DFT results

compound  space group  case  method  remark  result
SnSi4Ge5  I-4  -1% uniaxial deformation along [001]  r²SCAN  -  orientationally averaged effective hole mass (harmonic average) 0.162 m_0; E_strained − E_unstrained 0.818 meV per atom; uniaxial stress (+ tensile, − compressive) -1.079 GPa
HfTa4C2N3  R3m  at a pressure of 8 GPa  GGA-PBEsol  -  density of states N(E) averaged over approximately E_F ± 0.2 eV 0.285 states/eV per atom
BaCr2F8  I422  -  PBE+U  -  unit cell dimension a 5.210 Å; unit-cell parameter c 12.49 Å
SiCO4  P21  +1.6% equibiaxial strain in (010)  PBE0@PBE  -  computed direct gap E_g,dir 9.309 eV
BePdF6  R-3  -3.6% biaxial strain parallel to (0001), zero out-of-plane strain  revPBE  doubtful  effective mass of electrons 3.29 m_0
TiZrPTe2  -  two-dimensional (2D) nanosheet, +1.2% in-plane uniaxial strain perpendicular to the shortest lattice vector  PW91  -  work function φ 5.07 eV
CdCaF4  Cmmm  -  HSE06@PBE  -  computed direct gap E_g,dir 6.611 eV
zirconium disulfide  -  two-dimensional (2D) nanosheet, under an in-plane biaxial strain of +3%  GFN1-xTB (tight binding)  -  lowest optical phonon frequency at Γ (imaginary shown as negative) 76.81 1/cm
BaCaPd4Sb4  I4/mmm  -  PET-OMAD-S (machine-learned potential)  -  B_0 71 GPa
Ga4As3Sb  R3m  -2.4% equibiaxial strain in (0001)  GFN1-xTB (tight binding)  -  E_strained − E_unstrained 10.91 meV per atom; mean biaxial stress (tension positive) -2.974 GPa
ScY3O6  P-3m1  -  r²SCAN+rVV10  doubtful  orientationally averaged effective hole mass (harmonic average) 2.392 m_0
Sr2PtO2S2  Imm2  at a pressure of 9 GPa  GGA-PBE  -  average volume per atom 17.6 Å³ per atom